DFT results

At the LAK on r2SCAN geometries level, an O atom (bonded to 1 In and 3 Zn; 3.69 Å from the defect) at interstitial H (charge +1; as a hydroxyl; nearest metals Zn at 2.4 Å, Zn at 2.6 Å, In at 2.6 Å, In at 2.8 Å and In at 3.0 Å) in indium zinc oxide (amorphous, 1 In per 1 Zn) (remark: such values missed their lab check; a learned potential made the glass) shows a quadrupole coupling C_Q of ¹⁷O of -1.61 MHz.
At the DD-RSH-CAM level, C-site Zr (ZrC) in 4H-SiC [P6₃mc, no. 186] (substitutional site 2a, coordination number 4 with Si ligands, mean bond length at the site 1.89 Å) (remark: less sure for a partly filled d or f shell) shows a transition level above valence band (+1/0) of 2.54 eV, a transition level below conduction band (+1/0) of 0.80 eV, a transition level above valence band (0/-1) of 2.90 eV and a transition level below conduction band (0/-1) of 0.44 eV.
At the BEEF-vdW on rescaled rev-vdW-DF2 geometries level, substitutional Pd on one Al site 2.8 Å below the Al-terminated RuAl(100) surface (remark: the same calculation in rev-vdW-DF2 missed its lab check on pure metals) shows a substitution energy (Pd taken from solid Pd, Al returned to solid Al) of 2.13 eV and a segregation energy (from the like site 5.8 Å deep, negative if this site is favored) of -0.27 eV.
According to r2SCAN+rVV10, a single B adatom on Ru(0001) (remark: this method missed its lab check on barriers) has a hopping diffusion barrier in the easiest direction of 0.526 eV.
At the PW6B95-D3(BJ)//ωB97X-D3(BJ) level, gaseous MoBr3I (remark: the singlet is spin-contaminated, so the true gap may be twice this) shows an energy of the singlet relative to the triplet of 31.3 kJ/mol.
According to scalar-relativistic Hartree-Fock, the iodine–platinum neutral-atom pair in isolation (lowest-energy state found, with respect to the isolated atoms) (remark: not checked against measurements; lacks spin-orbit coupling, which matters here) has an interaction energy (1.2 Å apart) of 141.5 eV, an interaction energy (1.3 Å apart) of 91.51 eV, an interaction energy (1.4 Å apart) of 58.59 eV, an interaction energy (1.5 Å apart) of 37.34 eV, an interaction energy (1.6 Å apart) of 23.51 eV and an interaction energy (1.8 Å apart) of 8.568 eV.
At the r2SCAN + Landauer transport level, interstitial C at the asymmetric 33.6° grain boundary (-2 -13 5)/(-3 -3 2) (Σ33) in bcc Mo (site ranked 40 of 76 from the most stable by a learned potential, 0.72 solute atoms per nm²) (remark: this method missed its lab check on pure metals' clean boundaries) shows a specific resistance added to the clean boundary's of 0.070 fΩ m², a specific resistance of 0.908 fΩ m², a mean electron reflection probability (incident from the (-2 -13 5) grain) of 52.8 %, a mean electron reflection probability (incident from the (-3 -3 2) grain) of 52.1 % and a Landauer conductance per area of 0.5774 ×10¹⁵ S/m².
At the HISS level, missing oxygen atom in amorphous In-Ga-Zn oxide with In, Ga and Zn in the atomic ratio 10:1:1 (E_F at the CBM, referenced to ½O₂) (remark: a learned potential made the glass; not checked against measurements) shows a standard deviation over sites of the formation energy (charge +2) of 0.72 eV.
According to r2SCAN + T-matrix and Boltzmann transport, H on O's site in monoclinic ZrO2 [P21/c] (threefold O site, charge +1, no free-carrier scattering, averaged over directions) (remark: this method missed its lab check on dopants that give free carriers; the defect's scattering is probably a little low; the host's anharmonic force constants fit less well than usual) has a threshold defect concentration (lowering the lattice thermal conductivity at 300 K by 10%) of 1.8e+20 cm⁻³.
At the RPBE//r2SCAN+rVV10 level, the etch reaction HfF4(s) + 4 H2(g) → HfH4(g) + 4 HF(g) of solid HfF₄ [C2/c] (remark: only r2SCAN+rVV10 has a lab check's verdict) shows an overall reaction energy per atom removed of 9.42 eV.
According to r2SCAN+rVV10, Ce-doped antipolar orthorhombic Pbca HfO₂ with 6.25% of the cation sites occupied by Ce (film constrained in plane to the (111) net of the polar phase, biaxially strained by -3%, own lowest-energy orientation, alloy modeled by one Hf₃₀Ce₂O₆₄ SQS) has an effective coordination number of Ce of 6.7, a mean bond length of Ce of 2.234 Å, an effective coordination number of Hf of 6.8, a mean bond length of Hf of 2.114 Å, an effective coordination number of O of 3.4 and a mean bond length of O of 2.118 Å.
According to transition-state theory on HSE06-D3(BJ)//r2SCAN+rVV10, triethylaluminium adsorbed on a-SiO₂ (4.1 OH/nm²) (lateral cell area: 1.45 nm²) (remark: not checked against measurements; one patch of a glass that a learned potential made; the slab has a lower form) has a Arrhenius activation energy of molecular desorption (250 °C) of 1.15 eV, a log10 of the rate constant of molecular desorption in s⁻¹ (150 °C) of 6.1, a log10 of the rate constant of molecular desorption in s⁻¹ (250 °C) of 8.7, a log10 of the rate constant of molecular desorption in s⁻¹ (350 °C) of 10.5 and a log10 of the rate constant of molecular desorption in s⁻¹ (450 °C) of 11.7.
At the PBE0-D3(BJ) level, the gas-phase reaction La(iPr-fmd)3 + NH3 → La(NH2)(iPr-fmd)2 + HiPr-fmd (iPr-fmd: N,N'-diisopropylformamidinato) (remark: not checked against measurements; the saddle lies below the separated products; the barrier from the reactants' complex may be much higher) shows an activation enthalpy at 298 K (one step, from separated reactants) of -5.1 kJ/mol and an activation entropy at 298 K and 1 bar (one step, from separated reactants) of -159 J/(mol K).
According to rev-vdW-DF2//r2SCAN+rVV10, the reaction HfCl4 → HfCl3* + Cl* on a-HfO₂ (6.7 OH/nm²) (lateral cell area: 1.19 nm²) (remark: not checked against measurements; one patch of a glass that a learned potential made) has a reaction energy (from the separated reactants to the adsorbed products) of -2.12 eV.
According to B2GP-PLYP-D3(BJ)//ωB97X-D3(BJ), gas-phase OH⁺ formation via e⁻ + ReO₃(OH) → ReO₃ + OH⁺ + 2e⁻ (remark: not checked against measurements) has a thermochemical threshold energy at 0 K of 17.64 eV.
At the B2GP-PLYP-D3(BJ)//ωB97X-D3(BJ) level, gaseous Ru(O2CH)3⁺ (triplet, cation of: tris(formato)ruthenium) shows an electronic energy of the singlet relative to the triplet of 0.18 eV.
According to DD-r2SCAN, Si-site P (PSi) in hafnon (HfSiO₄) (spin state with total moment 1 μB for defect charge 0 and 0 μB for defect charge -1) (remark: one charge is never the lowest (negative U); it has rearranged away from the named sites; one vibration describes it poorly; such barriers missed their lab check, and real ones can be far lower) has a classical capture barrier from the configuration-coordinate curves (electron capture at charge 0) of 0.13 eV, a Marcus capture barrier (electron capture at charge 0) of 0.00 eV, a classical capture barrier from the configuration-coordinate curves (hole capture at charge -1) of 2.38 eV and a Marcus capture barrier (hole capture at charge -1) of 0.71 eV.
At the HSE06 hybrid DFT level, Hf interstitial migration in zinc-blende Si₀.₅Ge₀.₅ (an ordered alloy, path: the lowest for long-range travel, charge 0) (remark: a change of spin could lower the barrier; not checked against measurements) shows a migration barrier of 1.91 eV, a migration volume (positive if pressure raises the barrier) of 13.1 Å³, a slope of the migration barrier with tensile biaxial strain in the (001) plane (minimum over orientations) of -107 meV/%, a slope of the migration barrier with tensile biaxial strain in the (001) plane (maximum over orientations) of -56 meV/%, a slope of the migration barrier with tensile strain under uniaxial stress along [110] (minimum over orientations) of -111 meV/% and a slope of the migration barrier with tensile strain under uniaxial stress along [110] (maximum over orientations) of 8 meV/%.
At the LAK on r2SCAN geometries level, an O atom (bonded to 1 Ga and 3 Zn; 2.65 Å from the defect) at interstitial H (charge -1; as H on metal; nearest metals Zn at 1.8 Å, In at 1.9 Å, Ga at 2.6 Å, Zn at 2.7 Å and Ga at 3.4 Å) in InGaZnO₄ (amorphous, low density, 5.53 g/cm³) (remark: such values missed their lab check; a learned potential made the glass; usually not the lowest form at this charge; the sign means little, as η is near 1) shows a quadrupole coupling C_Q of ¹⁷O of 1.41 MHz.
According to optB88-vdW//rev-vdW-DF2, the reaction 49/3 CuAl2(s) + Cu(hfac)(vtms)(g) → 2/3 Al2O3(s) + 3 Al4C3(s) + 2 AlF3(s) + 52/3 CuAl(s) + SiC(s) + 13/2 H2(g) (hfac: hexafluoroacetylacetonate, vtms: vinyltrimethylsilane, SiC5H12) (remark: this method missed its lab check, putting depositions too far uphill) has an electronic reaction energy of -29.01 eV, a reaction free energy with each gas at 1 bar (200 °C) of -31.61 eV, a reaction free energy with each gas at 1 bar (300 °C) of -31.84 eV and a reaction free energy with each gas at 1 bar (400 °C) of -32.07 eV.
At the HSE06 hybrid DFT level, an O vacancy holding two H (charge +1; as one H on metal and a hydroxyl; the missing O was bonded to 2 In and 1 Ga; nearest metals Ga at 1.9 Å, In at 2.4 Å, In at 2.5 Å, Zn at 3.2 Å and Zn at 3.7 Å) in amorphous In-Ga-Zn oxide (In:Ga:Zn = 5:1:6) (remark: not checked against measurements; a learned potential made the glass) shows an energy relative to the mean of the two neighbouring charge states (positive if this form is never stable) of 0.53 eV.
At the PBEsol on HSE06 geometries level, the vacancy–H complex (V_Ga–Hᵢ) in zinc-blende GaAs (charge -1, spin 1/2, about Cs symmetry, nucleus: H with 1 As at 1.51 Å, part of the defect, 2.86 Å from the atom with the most spin) (remark: probably depends on the cell's size) shows an isotropic ¹H hyperfine coupling a of -0.45 MHz, an axial ¹H hyperfine coupling b (A∥ = a + 2b) of -0.93 MHz and a net spin on the atom (in its Voronoi cell) of 0.012 electrons.
According to DD-r2SCAN, Ga-site Be (BeGa) in wurtzite GaN (spin state with total moment 1 μB for defect charge 0 and 0 μB for defect charge -1) (remark: this level is far from its measurements; from an extrapolated curve; such values missed their lab check) has a relaxation energy (charge 0, from the geometry of charge -1) of 1.05 eV and a Huang Rhys factor (charge 0, from the geometry of charge -1) of 27.
At the rev-vdW-DF2 level, Co(CO)(NO)(ads) → Co(CO)(ads) + NO(ads) on CoSi₂(111) with Si termination (remark: this method missed its lab check; the saddle has no imaginary mode on a rigid slab) shows an activation barrier from the adsorbed reactant of 0.50 eV.